{"compound": "amorphous InGaZnO4 (cooled at 270 K/ps)", "system": "O atom (bonded to 1 In and 2 Ga; 2.85 Å from the defect) at an O vacancy (charge 0; the missing O was bonded to 1 In and 2 Ga; nearest metals Ga at 1.4 Å, Ga at 1.5 Å, In at 2.3 Å, In at 3.3 Å and In at 3.7 Å)", "method": "r²SCAN", "remark": "not checked against measurements; a learned potential made the glass; includes a lasting rearrangement of the glass; with the core hole its sign may differ", "O 1s binding energy shift in the initial-state approximation, relative to the O mean in the pristine film [eV]": 0.14, "O 1s binding energy shift in the initial-state approximation, relative to the same atom without the defect [eV]": -0.01}